{"compound": "B₂₄InRu₁₅", "space_group": "P3m1", "system": "In in dilute solid solution", "method": "r²SCAN", "heat of solution of the dopant [eV]": 4.54, "heat of solution of the dopant at saturation [eV]": 4.61, "change of volume by one atom of the dopant [Å³]": 7.8, "binding energy of the dopant with a vacancy [eV]": 1.35}
{"compound": "Hf₅NiSb₃", "space_group": "P6₃/mcm", "method": "r²SCAN+rVV10", "shear modulus [GPa]": 71, "Young's modulus [GPa]": 181}
{"compound": "Mg₈Sb₁₅SeSn₈", "space_group": "C2", "method": "HSEsol", "volume [Å³ per atom]": 33}
{"compound": "GeS₄Sr₂", "space_group": "P2₁/m", "method": "HSE", "calculated band gap [eV]": 3.4}
{"compound": "InScTe₃", "space_group": "R3m", "method": "the study of doping limits (r²SCAN+rVV10, against HSE06's band edges)", "p-type doping limit above the valence-band top [eV]": -0.27, "n-type doping limit below the conduction-band bottom [eV]": 0.264}
{"compound": "D019 Ti3In", "space_group": "P63/mmc", "method": "r²SCAN", "density [g/cm³]": 5.97, "energy above competing phases [meV/atom]": 20, "cohesive energy [eV/atom]": 4.29, "states at Fermi level [per eV per atom]": 0.68}
{"compound": "O₄VZn₂ (001) surface", "space_group": "Imma", "method": "r²SCAN+U", "adsorption energy of H on an anion [eV]": -0.14}
{"compound": "Ni₂Pt₃Sr", "space_group": "P6/mmm", "method": "r²SCAN", "shear modulus [GPa]": 77, "Young's modulus [GPa]": 197}
{"compound": "BSeTa", "space_group": "R3̄m", "method": "optB86b-vdW", "exfoliation energy [meV/Å²]": 26.6}
{"compound": "AcSb", "space_group": "Fm3̄m", "method": "HSE", "energy of formation [eV per atom]": -1.5}
{"compound": "AlLa₅O₁₃Si₂", "space_group": "Pm", "method": "HSE", "calculated band gap [eV]": 6.1}
{"compound": "Bi₃LuO₆", "space_group": "R3̄", "method": "HSE", "remark": "without LO-TO splitting", "top optical phonon [cm⁻¹]": 644}